r2SCAN+SOC gives the (100) surface of Ta8Sn (space group I4/mmm) (4.9 Å slab) a density of states within about 0.2 eV of the Fermi level of 0.722 states/eV per atom. HISS gives the (101) surface of V8Ru (space group I4/mmm) (5.6 Å slab) a density of states within about 0.2 eV of the Fermi level of 0.711 states/eV per atom. GGA-PBEsol gives a slab model of the (001) surface of MgTaGe (≈14-Å-thick layer with the outermost Mg substituted by Al, indices in the ordered crystal's lattice basis) a density of states within about 0.2 eV of the Fermi level of 0.494 states/eV per atom. HSE06 predicts that the (001) surface of V4W5 (space group C2/m) (13.0 Å slab) has a density of states within about 0.2 eV of the Fermi level of 0.549 states/eV per atom. WC gives the (001) surface of ScGe (space group Pnma) (10.8 Å slab) a density of states within about 0.2 eV of the Fermi level of 0.773 states/eV per atom. r²SCAN gives the (110) surface of Ta2Pd (space group Fmmm) (13.8 Å slab) a density of states within about 0.2 eV of the Fermi level of 0.773 states/eV per atom. r2SCAN+D3(BJ) predicts that Hf5In (space group P-62m) has a density of states within about 0.2 eV of the Fermi level of 0.651 states/eV per atom. HSE06 predicts that Ti2VC3 (space group I4/mmm) has a density of states within about 0.2 eV of the Fermi level of 0.260 states/eV per atom. r2SCAN+D3(BJ)-ATM gives the (100) surface of ZrNbSn (space group I4/mmm) (8.0 Å slab) a density of states within about 0.2 eV of the Fermi level of 1.163 states/eV per atom. LDA gives Ni4Al (space group Imma) a density of states within about 0.2 eV of the Fermi level of 1.107 states/eV per atom, a spin polarisation near the Fermi level of -20.27 % and a largest spin moment on one atom of 0.142 μB. TM gives the (100) surface of NiAg2Cu4 (space group I4mm) (6.9 Å film) a density of states within about 0.2 eV of the Fermi level of 0.476 states/eV per atom. LDA predicts that the (010) surface of MnNi5 (space group Cmmm) (5.2 Å slab) has a density of states within about 0.2 eV of the Fermi level of 1.548 states/eV per atom, a spin polarisation near the Fermi level of 0.24 % and a largest spin moment on one atom of 2.403 μB. rev-vdW-DF2 gives the (10-10) surface of CuPd6AuSn4 (space group P-3m1) (7.8 Å slab) (remark: doubtful) a density of states within about 0.2 eV of the Fermi level of 0.489 states/eV per atom. optB86b-vdW predicts that the (100) surface of YbMn2Ge2 (space group I4/mmm) (7.8 Å slab) (remark: 4f moments left out) has a density of states within about 0.2 eV of the Fermi level of 0.570 states/eV per atom, a spin polarisation near the Fermi level of -26.37 % and a largest spin moment on one atom of 2.802 μB. r²SCAN predicts that the (110) surface of TiTaWAl (space group F-43m) (9.0 Å film) has a density of states within about 0.2 eV of the Fermi level of 0.537 states/eV per atom. r²SCAN gives Mg2LaPt (space group Cmcm) a density of states within about 0.2 eV of the Fermi level of 0.518 states/eV per atom. r2SCAN+SOC predicts that the (100) surface of Ba2CuN2 (space group I4/mmm) (6.0 Å slab) has a density of states within about 0.2 eV of the Fermi level of 0.598 states/eV per atom. r²SCAN gives the (110) surface of wolframite-type FeMoO4 (space group P2/c) (10.7 Å slab) (remark: doubtful) a density of states within about 0.2 eV of the Fermi level of 0.428 states/eV per atom, a spin polarisation near the Fermi level of -59.12 % and a largest spin moment on one atom of 3.889 μB. GGA-PBEsol gives a slab model of the (010) surface of AuAg4Sn (≈9-Å-thick layer with the outermost Sn substituted by In, indices in the ordered crystal's lattice basis) a density of states within about 0.2 eV of the Fermi level of 0.398 states/eV per atom. GGA-PBEsol predicts that the (001) surface of Sr5Ca2 (space group C2/c) (15.9 Å slab) has a density of states within about 0.2 eV of the Fermi level of 1.492 states/eV per atom. GGA-PBEsol predicts that VPt7 (space group I4/mmm) has a density of states within about 0.2 eV of the Fermi level of 1.245 states/eV per atom, a spin polarisation near the Fermi level of 17.61 %, a shear modulus (Hill average) of 96.82 GPa, a Young's modulus (Hill average) of 260.7 GPa, an elastic constant C11 of 374.2 GPa and an elastic constant C12 of 246.0 GPa. AM05 predicts that the (10-10) surface of Ta2Ni3Zn (space group P6_3/mmc) (8.4 Å slab) has a density of states within about 0.2 eV of the Fermi level of 1.143 states/eV per atom. HSE06 predicts that the (101) surface of Ag3Cu7 (space group P4/mmm) (11.2 Å slab) has a density of states within about 0.2 eV of the Fermi level of 0.201 states/eV per atom. r2SCAN+SOC predicts that CeRuSn (space group C2/m) (remark: doubtful: the average over energy may be far from the value at the Fermi level itself, and can even change the other way) has a density of states within about 0.2 eV of the Fermi level of 1.055 states/eV per atom. r²SCAN gives a slab model of the (110) surface of MgAg2Cu (thickness ≈ 11 Å, Li substituted for the outermost Ag) (remark: doubtful) a density of states within about 0.2 eV of the Fermi level of 0.433 states/eV per atom. vdW-DF2 gives the (11-20) surface of hcp Sn (space group P6_3/mmc) (6.7 Å slab) (remark: doubtful) a density of states within about 0.2 eV of the Fermi level of 0.391 states/eV per atom. GGA-PBEsol predicts that the (110) surface of Hf3Ni2Si4 (space group C2/m) (10.7 Å film) has a density of states within about 0.2 eV of the Fermi level of 0.379 states/eV per atom. HSE06 gives RuPdGa2 (space group Fm-3m) a density of states within about 0.2 eV of the Fermi level of 0.334 states/eV per atom and a mean Fermi velocity of 5.606 10⁵ m/s. HSE06 predicts that the (110) surface of TiPdNiSn (space group F-43m) (4.4 Å slab) has a density of states within about 0.2 eV of the Fermi level of 0.546 states/eV per atom. GGA-PBEsol predicts that the (100) surface of Fe3Co (space group P4/nmm) (8.4 Å slab) has a density of states within about 0.2 eV of the Fermi level of 1.045 states/eV per atom, a spin polarisation near the Fermi level of -47.67 % and a largest spin moment on one atom of 2.956 μB. r²SCAN predicts that the (100) surface of BaPdAlSi2 (space group I-4m2) (4.3 Å slab) has a density of states within about 0.2 eV of the Fermi level of 0.286 states/eV per atom. r²SCAN predicts that the (11-20) surface of MnFePdNi (space group P3m1) (6.4 Å film) has a density of states within about 0.2 eV of the Fermi level of 0.761 states/eV per atom, a spin polarisation near the Fermi level of -57.66 % and a largest spin moment on one atom of 4.096 μB.